[optB86b-vdW on r2SCAN geometries] Ag (No. 225), dissolved Ir (remark: the same calculation in r2SCAN missed its lab check on differences between solutes): activation energy for vacancy-mediated diffusion at equilibrium, referenced to the most stable site = 2.38 eV
[rev-vdW-DF2] clean Mo(110), band of the antisymmetric C-H stretch of CH3 bonded to Si (2 modes per cell) at the reacting site before the step F* + SiMe3* → SiMe3F (earlier: SiMe3F dissociates at its bond to F), 1.1 nm² surface cell (remark: not checked against measurements): IR intensity per cell with the field normal to the surface = 3.3 km/mol
[optB88-vdW//rev-vdW-DF2] reaction Al(iPr-amd)(CH3)* → Al(CH3)* + iPr-amd* on Al/Cu-terminated η2-CuAl(001) (axes b < c < a), iPr-amd: N,N'-diisopropylacetamidinate (remark: this method puts whole depositions too far uphill): ΔEr (each adsorbed species calculated separately) = 0.36 eV
[PBEsol on HSE06 geometries] diamond cubic Si, defect pair of a gallium substitutional and the manganese interstitial, charge 0, spin 2, about Cs symmetry, nucleus: Ga with 4 Si at 2.34 to 2.47 Å and 1 Mn at 2.49 Å, part of the defect, 2.49 Å from the atom with the most spin: spin density integrated over the atom's Voronoi cell = 0.079 electrons
[r2SCAN+rVV10] Ru(0001), with a quarter layer of O in hcp hollows (2×2), band of the scissor of CH2 bonded to C and two Ru (mixed with the antisymmetric deformation of CH3 bonded to C; one mode per cell) at the reacting site after the step ZnEt2 → ZnEt* + Et*, 1.0 nm² cell (remark: not checked against measurements; the product may have lower forms): IR intensity per cell with the field normal to the surface = 2.5 km/mol
[r2SCAN on r2SCAN+rVV10 geometries] bare Ir(111), intact adsorbed (1,3-cyclohexadiene)(methylcyclopentadienyl)iridium, coverage 0.98 per nm² (remark: partly dissociated, with a bond stretched by over 18%): work function with the adsorbate present = 3.88 eV
[PBEsol on HSE06 geometries] 4H-SiC (P63mc), Sc on Si's site next to Si on C's site, 4H polytype, charge 0, spin 1/2, on the quasi-cubic site of C and the quasi-cubic site of Si, about C3v symmetry, nucleus: Sc with 4 C at 2.07 to 2.28 Å and 4 Si at 2.53 to 2.63 Å, part of the defect, 2.53 Å from the atom with the most spin: spin density integrated over the atom's Voronoi cell = 0.149 electrons
[HISS] regular Si atom (as a self-trapping site) near the interface of La-doped HfO2/SiO2 on Si(001), amorphous HfO2 side of the first SiO2/HfO2 boundary, interface 2, depth 0.6 Å, site coordinated to 4 O (remark: one site in one model; shallow levels aren't counted): thermodynamically stable charge state across the entire band gap of Si = 0.00 e
[HSE06 on r2SCAN geometries] Cl-doped wurtzite CdSe (P6₃mc) with Cl on 2.78% of the Se sites (4.9×10²⁰ cm⁻³), non-SOC calculation, ordered array of charge-neutral dopants, undoped r2SCAN+rVV10 cell parameters (remark: this method missed its lab check): Burstein–Moss shift ΔEBM (undoped host, rigid bands, same electron concentration) = 1.262 eV, electron optical mass (pristine host, rigid-band model, same carrier concentration) = 0.315 m_e, unscreened plasma frequency ħω_p (rigid-band model of the undoped host, same electron density) = 1.46 eV
[r2SCAN ΔSCF on r2SCAN+rVV10 geometries] OH-terminated β-Ga2O3(010) with 5.8 terminal and 5.8 bridging hydroxyls per nm², Ga atom (in C4H10GaO3; bonded to 2 C, and to 2 O of the surface) of the adsorbed product of the step O-GaEt2* + O3 → O-GaEt(CH2CH2-OOOH)* (earlier: GaEt3 binds at O-H and loses Et as C2H6), surface coverage 0.73 nm⁻² (remark: not checked against measurements; the product may have lower forms): Ga 2p3/2 chemical shift relative to Ga bonded to 3 C in gaseous triethylgallium = -0.72 eV, initial-state part of the Ga 2p3/2 shift (relative to Ga bonded to 3 C in gaseous GaEt3) = 0.12 eV, final-state (screening) part of the Ga 2p3/2 shift (relative to Ga bonded to 3 C in gaseous GaEt3) = -0.84 eV
[RPBE-D3(0) on r2SCAN+rVV10 geometries] one NO molecule on free-standing graphene with a six-atom pore (one ring) (remark: r2SCAN+rVV10 missed its lab check on the few such cases measured; one such state, which may not be the lowest): dissociative chemisorption energy with respect to the gas-phase reference = -8.00 eV
[LAK on r2SCAN geometries] In2O3 in the amorphous state, O atom (bonded to 4 In at 2.17 to 2.30 Å), quenched sample no. 5, free of defects (remark: such values missed their lab check; a learned potential made the glass): ¹⁷O QCC (C_Q) = 1.88 MHz
[r2SCAN ΔSCF on r2SCAN+rVV10 geometries] bare AlN(10-10), surface Al atom (bonded to 3 N, and to W of the adsorbate; 0.1 Å above the adsorbate-free surface's top heavy atom) beside reacted W(CO)6 (split into C6O5W (on Al and N) and O (on Al)), coverage 1.08 per nm² (remark: its lab check passed, but had no case like this; other products may be lower): Al 2p3/2 BE shift from the substrate signal = 1.13 eV, initial-state term of ΔEB(Al 2p3/2) relative to the substrate line = 1.39 eV, Al 2p3/2 XPS shift due to final-state effects, measured from the substrate's own peak = -0.26 eV
[hybrid DFT (HSE06)] β-Si3N4 (No. 176), substitutional osmium impurity at the silicon site, charge -1, spin 1/2, about Cs symmetry, nucleus: N with 2 Si at 1.66 to 1.68 Å and 1 Os at 2.01 Å, 2.01 Å from the atom with the most spin, mean of 2 alike: isotropic ¹⁴N hfcc = 1.55 MHz, ¹⁴N anisotropic hyperfine constant b (A∥ = a + 2b) = 3.27 MHz, ¹⁴N quadrupole coupling constant e²qQ/h = -1.95 MHz, quadrupole asymmetry parameter = 0.43, spin density integrated over the atom's Voronoi cell = 0.070 electrons, s-projected spin magnetization within the atom's PAW sphere = 0.001 electrons
[PBE0-D3(BJ) on r2SCAN+rVV10 geometries] GeSe in the amorphous state, one H2O molecule, diffusion bottleneck in a single cell, its center 2.07 Å from the closest atom of the guest-free glass, closest contact d(H–Se) = 2.00 Å (remark: not checked against measurements; a learned potential made the glass; bonds of the glass change; what the saddle joins is unconfirmed; the barrier is only a lower bound for its path; a lower path may be missing): activation energy for permeation, from the gas phase to the top of the easiest path through the glass = 1.04 eV, migration barrier from the lowest-energy site to the highest saddle point on the most favorable path through the glass = 1.56 eV
[rev-vdW-DF2//r2SCAN+rVV10] Cl2 adsorbed on Ge(100)-(2×1), with one OH and one H on each dimer, and every OH on the same side of the row, coverage 0.78 per nm², intact (remark: not checked against measurements; at best metastable, as a reacted form is lower in r2SCAN+rVV10): Ead (negative values indicate attraction to the surface) = -0.47 eV
[DD-r2SCAN] theta-Al2O3, defect pair of a substitutional fluorine impurity at the oxygen site and a substitutional fluorine impurity at the oxygen site, charge-state-specific ground-state geometry (remark: the supercell may bias an open shell's anisotropy; not checked against measurements): lowest principal value of the defect elastic dipole, q = -1, Fermi energy at the valence-band maximum (expansion positive) = 2.1 eV, middle principal elastic dipole moment at charge -1, Fermi level at VBM (sign convention: positive expands the crystal) = 9.8 eV, maximum eigenvalue of the elastic dipole tensor Pij for q = -1 and EF = E_VBM (positive = expansive) = 24.7 eV
[hybrid DFT (HSE06)] quartz (SiO2) (No. 154), defect pair of a substitutional boron impurity at the silicon site and a substitutional hafnium impurity at the silicon site, charge-state-specific ground-state geometry (remark: the supercell may bias an open shell's anisotropy; not checked against measurements): rate of change of formation energy with (001) in-plane biaxial tensile strain at charge 0 = -17 meV/%, strain derivative of the defect formation energy for uniaxial stress along [100] (tensile strain positive), charge state 0, minimum over defect orientations = -44 meV/%, rate of change of the formation energy with uniaxial-stress tensile strain along [100], q = 0, highest value over orientations = 48 meV/%
[r2SCAN on r2SCAN+rVV10 geometries] hydroxylated anatase TiO2(001), with 4.7 terminal OH per nm², Cl atom (in Cl5Si2; bonded to Si; one of 5 alike) of the adsorbed product of the step O-H* + Si2Cl6 → O-Si(SiCl3)Cl2* + HCl (SiCl3 = trichlorosilyl), coverage 0.78 per nm² (remark: the real surface's full reconstruction is left out; the product may have lower forms): Bader effective charge of chlorine in the ground state = -0.73 e, Bader charge of Cl with the core hole (hole charge included) = 0.03 e, screening electrons gained by the adsorbate with the core hole (Bader count, which overstates charge transfer) = 0.09, spread of initial-state Cl 2p3/2 binding-energy shifts over like sites (maximum minus minimum) = 0.23 eV
[harmonic transition-state theory on optB88-vdW//rev-vdW-DF2] reaction Ni(Me-amd)2* → Ni(Me-amd)* + Me-amd* on Ni/Si-terminated NiSi(111) precovered with 5.2 Cl per nm², 1.54 nm² cell, Me-amd: N,N'-dimethylacetamidinate (remark: the same calculation in rev-vdW-DF2 missed its lab check on clean surfaces' barriers; the saddle has no imaginary mode on a rigid slab; the surface itself rearranges; the layer rearranges into a higher form than its reference, and a lower one may exist; the search may have missed a lower arrangement of the layer; may be too fast, as any rise to the separated fragments isn't counted): log10 γ (reaction probability per gas-phase collision with the surface, no blocking by the layer, 300 °C) = 0.0
[r2SCAN on HSE06 geometries] wurtzite GaN (P63mc), Fe on Ga's site next to In on Ga's site, charge +1, spin 2, about Cs symmetry, nucleus: Ga with 4 N at 1.94 to 1.98 Å, 3.17 Å from the atom with the most spin, mean of 2 alike (remark: the isotropic part lacks core polarization; in a test radical the isotropic part was over 25% off the all-electron value): isotropic hf interaction constant a of ⁶⁹Ga = 14.1 MHz, ⁶⁹Ga anisotropic hyperfine parameter b (A∥ = a + 2b) = 1.10 MHz
[r2SCAN+rVV10//rev-vdW-DF2] Mo(NH3)(PF3)3* dissociation to Mo(NH2)(PF3)3* and H* on the Mo/N termination of β-Mo2N(001) (remark: this method puts whole depositions too far uphill): ΔEr (each adsorbed species calculated separately) = -1.28 eV
[LAK on r2SCAN geometries] amorphous In-Ga-Zn oxide (In:Ga:Zn = 3:2:1), O atom (bonded to 1 In and 2 Ga; 2.58 Å from the defect) at interstitial H (charge -1; as H on metal; nearest metals Ga at 1.7 Å, Zn at 1.7 Å, Ga at 2.4 Å, In at 2.9 Å and In at 2.9 Å) (remark: such values missed their lab check; a learned potential made the glass; usually not the lowest form at this charge): ¹⁷O QCC (C_Q) = 4.47 MHz
[ωB97M-V/SMD//B3LYP-D4] first transition state in the aqueous cleavage of the Si-H bond of SiF3-H by HF with H3O⁺, 3 further explicit waters, etchant at 1 mol/L, its parts already together, associative path; at this point: Si-F forms, Si-O forms and H transfer: WBI of the Si–H bond to the leaving group = 0.82, intrinsic atomic orbital partial charge on the central silicon atom = 1.77 e, IAO charge on the leaving H = -0.24 e
[PBEsol ΔSCF on HSE06+D3(BJ) geometries] a-HfO2 on monolayer WS2, Hf atom (bonded to 7 O at 2.03 to 2.26 Å; 2.7 Å from the defect's centre; 4.8 Å into the amorphous HfO2 from the interface) at interstitial H (charge +1; 5.8 Å into the amorphous HfO2 from the interface) in a stack (remark: atoms' shifts narrowly missed their lab check; one small model of the interface; the frozen core made Hf's shifts 21% too large in test molecules): Hf 4f XPS peak shift toward higher binding energy from the average position inside the amorphous HfO2 before the defect is introduced = 0.27 eV, initial-state contribution to the Hf 4f core-level shift relative to the mean line position inside defect-free amorphous HfO2 = 0.24 eV, total minus initial-state Hf 4f BE shift, both measured from the mean line inside the amorphous HfO2 with the defect absent = 0.03 eV
[r2SCAN-D4//ωB97X-D3(BJ)] gas-phase reaction Mo(OH)3F3 + H2O → Mo(OH)4F2 + HF (remark: the same calculation in ωB97M-V missed its lab check on transition metals' reaction enthalpies): ΔH of reaction at 298 K = 28.7 kJ/mol
[DFT (r2SCAN)] amorphous multicomponent oxide with In, Ga and Zn cations in a mole ratio of 3:1:1, Zn atom (bonded to 4 O; 2.92 Å from the defect) at an O vacancy holding two H (charge 0; as two H on metals; the missing O was bonded to 3 In and 1 Zn; nearest metals In at 2.1 Å, In at 2.1 Å, Zn at 2.3 Å, In at 2.5 Å and Zn at 2.9 Å) (remark: not checked against measurements; a learned potential made the glass; with the core hole its sign may differ): initial-state Zn 1s binding energy relative to the average for zinc in the defect-free film = 0.10 eV, initial-state Zn 1s core-level binding energy shift relative to the same atom in the defect-free structure = -0.04 eV
[r2SCAN on HSE06 geometries] zinc-blende GaP (F-43m), Mg on Ga's site next to a vacancy of P, charge -3, spin 1/2, about Cs symmetry, nucleus: P with 4 Ga at 2.36 to 2.38 Å, 6.27 Å from the atom with the most spin, mean of 2 alike (remark: the isotropic part lacks core polarization): A_iso(³¹P) = 46.0 MHz, ³¹P anisotropic hyperfine coupling constant b (A∥ = a + 2b) = 7.07 MHz
[RPBE//r2SCAN+rVV10] otherwise uncovered (10-10) surface of InN, reaction Al(CH3)2* + H* → AlCH3* + CH4(g) (elimination from an adsorbed fragment; the group's CH3 leaves with the other site's H) at two bonded surface atoms (In-H and N-Al(CH3)2), 1.61 nm² supercell (remark: not checked against measurements; the surface rearranged as it relaxed): ΔE‡ (from the start of the path) = 1.26 eV, reverse reaction barrier relative to the adsorbed product state = 1.72 eV
[DFT (r2SCAN)] Mo3Si (No. 223), Cl trapped at a vacancy of Mo, Cl adjacent to 6 Mo and 3 Si, including the cost of creating the Mo vacancy, relative to gas-phase Cl2 and pure molybdenum (remark: not checked against measurements): heat of solution without zero-point correction = 4.05 eV, E_sol (with ZPE) = 4.08 eV
[collision-limit rate theory on r2SCAN-D4//ωB97X-D3(BJ)] ligand-exchange pathway from ScBr3 + In(CH3)3 to Sc(CH3)Br2 + In(CH3)2Br in the gas phase (remark: not checked against measurements; no saddle was found, and the real rate may be far lower; the pair may be trapped as a complex): log10 rate constant (upper bound, cm3 molecule-1 s-1, 100 °C, high-P limit) = -14.2, log10 rate constant (upper bound, cm3 molecule-1 s-1, 200 °C, high-P limit) = -13.0, log10 rate constant (upper bound, cm3 molecule-1 s-1, 300 °C, high-P limit) = -12.2, log10 rate constant (upper bound, cm3 molecule-1 s-1, 400 °C, high-P limit) = -11.6
[ωB97M-V/SMD//B3LYP-D4] H3PO4-aided Si-O hydrolysis step in aqueous etching of Al silicate (cluster model Si(OH)3-OAl(OH)2(H2O)), microsolvated by 3 extra waters, 1 mol/L etchant, associative route, not the most favorable path found (remark: this method missed its lab check; the metal has fewer neighbors than in many solids, so may react far more easily than its film; the metal may hold too few waters; forms with a further bridge, which can be much lower, were left out): Δ‡G at 25 °C (greatest increase from the reactants or any preceding local minimum) = 86.8 kJ/mol